* ordered AlP0.5As0.5 [Pmn2_1], +0.8% biaxial strain in the (001) plane: DFT-LDA theoretical band gap 1.56 eV
* ordered Rb0.5Na0.5TaO3 [P4/mmm], on the lattice of KNaTa2O6: HSE06@PBE theoretical band gap 3.94 eV
* ordered Hf0.75Zr0.25S1.25Se0.75 [Pm]: PBE+D3(BJ) theoretical band gap 0.45 eV
* Nb1 O5 V1 [Pm], +1.6% biaxial strain in the (001) plane: GGA-PBEsol theoretical band gap 0.83 eV
* In1 O4 Ta1 [Cmmm], -1% biaxial strain in the (100) plane: PBE0@PBE theoretical band gap 5.01 eV
* Ba1 O6 Pb1 Zr2 [Pmm2], +3% uniaxial strain along [001], other dimensions held: HSE06@PBE theoretical band gap 4.91 eV
* α-PbF2: HSE06@PBE theoretical band gap 5.55 eV; vs observed: PbF2 (CaF2 type, Fm-3m): band gap 5.0 eV (approximate)
* ordered Ge0.5Si0.5O2 [P2_1], +1.5% uniaxial strain along [100]: GW (G₀W₀@PBE) theoretical band gap 7.69 eV